DFT results

Formula & System & Theory & Remark & O 1s XPS binding energy shift (initial-state approximation) referenced to the mean of all O sites in the defect-free film [eV] & Initial-state oxygen 1s core-electron binding energy minus that of the same atom without the defect [eV] \\
\hline
amorphous In-Ga-O with In:Ga = 1:1 & O atom (bonded to 1 In and 2 Ga; 3.11 Å from the defect) at interstitial H (charge -1; as a hydroxyl; nearest metals Ga at 2.5 Å, In at 2.6 Å, Ga at 2.8 Å, In at 3.2 Å and In at 3.3 Å) & r2SCAN meta-GGA & not checked against measurements; a learned potential made the glass; metals trap two of the electrons, and in HSE06 such forms are almost never as stable as charge +1; without the cell's charged background, about 0.2 eV higher per unit of positive charge; with the core hole its sign may differ & 0.45 & 0.03 \\
glassy InGaZnO$_{4}$ & O atom (bonded to 1 In, 1 Ga and 2 Zn; 2.78 Å from the defect) at an O vacancy holding one H (charge -1; as H on metal; the missing O was bonded to 2 In and 2 Zn; nearest metals Zn at 1.6 Å, Zn at 2.2 Å, In at 2.3 Å, In at 2.6 Å and Zn at 3.1 Å) & r2SCAN meta-GGA & not checked against measurements; a learned potential made the glass; it may ionize in a larger cell; metals trap two of the electrons, and in HSE06 such forms are almost never as stable as charge +1; includes a lasting rearrangement of the glass; without the cell's charged background, about 0.2 eV higher per unit of positive charge; with the core hole its sign may differ & 0.08 & -0.11 \\
amorphous In-Zn oxide (In:Zn = 1:3) & O atom (bonded to 2 In and 1 Zn; 3.93 Å from the defect) at an O vacancy holding one H (charge -1; as H on metal; the missing O was bonded to 1 In and 3 Zn; nearest metals Zn at 1.9 Å, Zn at 2.0 Å, Zn at 2.1 Å, In at 2.1 Å and Zn at 3.0 Å) & r2SCAN meta-GGA & not checked against measurements; a learned potential made the glass; it may ionize in a larger cell; metals trap two of the electrons, and in HSE06 such forms are almost never as stable as charge +1; without the cell's charged background, about 0.2 eV higher per unit of positive charge; with the core hole its sign may differ & -0.13 & 0.12 \\
non-crystalline In–Ga–Zn oxide with [In]:[Ga]:[Zn] = 5:1:3 & O atom (bonded to 2 In and 1 Ga; 3.44 Å from the defect) at an O vacancy holding one H (charge +1; as H on metal; the missing O was bonded to 1 Ga and 2 Zn; nearest metals Ga at 1.9 Å, Zn at 2.0 Å, Zn at 2.3 Å, In at 3.0 Å and Ga at 3.4 Å) & r2SCAN meta-GGA & not checked against measurements; a learned potential made the glass; without the cell's charged background, about 0.2 eV higher per unit of positive charge; with the core hole its sign may differ & -0.53 & 0.04 \\
amorphous In-Ga-Zn oxide (In:Ga:Zn = 1:4:1) & O atom (bonded to 2 In and 1 Ga; 2.42 Å from the defect) at interstitial H (charge +1; as a hydroxyl; nearest metals In at 2.5 Å, In at 2.7 Å, Ga at 3.0 Å, In at 3.2 Å and In at 3.3 Å) & r2SCAN meta-GGA & not checked against measurements; a learned potential made the glass; without the cell's charged background, about 0.2 eV higher per unit of positive charge; with the core hole its sign may differ & -0.24 & 0.08 \\
amorphous In-Ga-O with In:Ga = 3:1 & O atom (bonded to 3 In; 3.82 Å from the defect) at interstitial H (charge -1; as a hydroxyl; nearest metals In at 2.6 Å, Ga at 2.6 Å, In at 2.8 Å, In at 2.8 Å and In at 3.1 Å) & r2SCAN meta-GGA & not checked against measurements; a learned potential made the glass; it may ionize in a larger cell; metals trap two of the electrons, and in HSE06 such forms are almost never as stable as charge +1; includes a lasting rearrangement of the glass; without the cell's charged background, about 0.2 eV higher per unit of positive charge; with the core hole its sign may differ & -0.33 & 0.23 \\
non-crystalline In–Ga–Zn oxide with [In]:[Ga]:[Zn] = 4:1:1 & O atom (bonded to 4 In; to 3 In without the defect; 2.40 Å from the defect) at an O vacancy holding one H (charge -1; as H on metal; the missing O was bonded to 4 In; nearest metals In at 1.8 Å, In at 2.0 Å, In at 2.6 Å, In at 2.8 Å and In at 3.4 Å) & r2SCAN meta-GGA & not checked against measurements; a learned potential made the glass; it may ionize in a larger cell; metals trap two of the electrons, and in HSE06 such forms are almost never as stable as charge +1; without the cell's charged background, about 0.2 eV higher per unit of positive charge; with the core hole its sign may differ & 0.09 & 0.01 \\
amorphous Ga-Zn-O with Ga:Zn = 1:2 & O atom (bonded to 1 Ga and 2 Zn; 3.29 Å from the defect) at an O vacancy holding one H (charge -1; as H on metal; the missing O was bonded to 4 Zn; nearest metals Zn at 1.6 Å, Zn at 1.8 Å, Zn at 1.9 Å, Zn at 2.1 Å and Zn at 2.9 Å) & r2SCAN meta-GGA & not checked against measurements; a learned potential made the glass; it may ionize in a larger cell; metals trap two of the electrons, and in HSE06 such forms are almost never as stable as charge +1; without the cell's charged background, about 0.2 eV higher per unit of positive charge; with the core hole its sign may differ & -0.13 & -0.16 \\
non-crystalline In–Ga–Zn oxide with [In]:[Ga]:[Zn] = 1:3:2 & O atom (bonded to 1 In, 1 Ga and 2 Zn; 2.87 Å from the defect) at interstitial H (charge +1; as a hydroxyl; nearest metals Zn at 2.4 Å, Zn at 2.5 Å, In at 2.6 Å, Zn at 2.7 Å and Zn at 3.0 Å) & r2SCAN meta-GGA & not checked against measurements; a learned potential made the glass; without the cell's charged background, about 0.2 eV higher per unit of positive charge; with the core hole its sign may differ & 0.17 & 0.10 \\
amorphous In-Zn-O with In:Zn = 2:1 & O atom (bonded to 3 In; 3.46 Å from the defect) at interstitial H (charge -1; as H on metal; nearest metals In at 1.8 Å, In at 1.9 Å, Zn at 2.9 Å, In at 3.0 Å and Zn at 3.4 Å) & r2SCAN meta-GGA & not checked against measurements; a learned potential made the glass; usually not the lowest form at this charge; without the cell's charged background, about 0.2 eV higher per unit of positive charge; with the core hole its sign may differ & -0.21 & 0.10 \\
amorphous In-Zn-O with In:Zn = 1:1 & O atom (bonded to 3 In; 2.07 Å from the defect) at interstitial H (charge +1; as a hydroxyl; nearest metals Zn at 2.3 Å, Zn at 2.5 Å, In at 2.7 Å, Zn at 2.7 Å and In at 2.9 Å) & r2SCAN meta-GGA & not checked against measurements; a learned potential made the glass; includes a lasting rearrangement of the glass; without the cell's charged background, about 0.2 eV higher per unit of positive charge; with the core hole its sign may differ & 0.06 & -0.02 \\
amorphous In-Ga-Zn oxide (In:Ga:Zn = 1:1:4) & O atom (neighbours Ga at 1.81 Å (which has 3 O), Zn at 1.99 Å (5 O), In at 2.12 Å (5 O); 2.75 Å from the defect) at an O vacancy holding two H (charge 0; as two H on metals; the missing O was bonded to 1 Ga and 2 Zn; nearest metals Zn at 1.8 Å, Zn at 1.9 Å, Ga at 2.4 Å, Zn at 3.3 Å and Ga at 3.3 Å) & r2SCAN meta-GGA & not checked against measurements; a learned potential made the glass; with the core hole its sign may differ & -0.39 & -0.87 \\